First-principles data

Formula; Space group; System; Method; Result
LuO6Ti8; P2/m; -; DFT (r2SCAN); magnetization M 0.00 μ_B/atom
AsBi3Ge5O18Pb; P1; -; r2SCANh; calculated band-gap energy 3.13 eV
MnP-type platinum monogermanide; Pnma; (011) face, sites: 2; the study of adsorption in the RPA (on RPBE's orbitals and structures); energy of on-top CO relative to the most favourable alternative site in the random-phase approximation -0.58 eV
As2BGa; Pna2_1; (210) face; DFT (r2SCAN); surface energy σ 0.77 J/m^2
GaAl3O6; R3; -; DFT (r2SCAN); r2SCAN electronic dielectric constant 3.28
Ca2Ge4Nb3; P2_1/c; -; DFT (r2SCAN); calculated band-gap energy 0.00 eV
Bi2Ni10PbZn8; I4/mmm; -; DFT (r2SCAN); "largest {hkl} Wulff area fraction 67 %; elongation of the Wulff shape 1"
Ca5La2O8; Immm; -; DFT (r2SCAN); K_0 96 GPa
Ge8Ni8Y3; C2/m; -; DFT (r2SCAN); "density 7.57 g/cc; decomposition energy ΔE_d (compound minus competing phases) 55 meV/atom; cohesive energy E_c 4.81 eV per atom; Fermi-level density of states 0.48 per eV per atom"
Ca7WO7; P4/nmm; -; DFT (r2SCAN); "density 4.57 g/cc; cohesive energy E_c 5.75 eV per atom; Fermi-level density of states 0.065 per eV per atom"
Be3ClLi4O12V3; P-43n; -; r2SCAN+U; "shear modulus of elasticity 34 GPa; elastic modulus 86 GPa"
O6PtSr2Ti; P2_1/c; Na(Sr) defect; the study of a defect (r2SCAN, against HSE06's band edges, with one trapped carrier's self-interaction removed); ΔE_f of the defect at midgap under optimal growth conditions for its formation 0.88 eV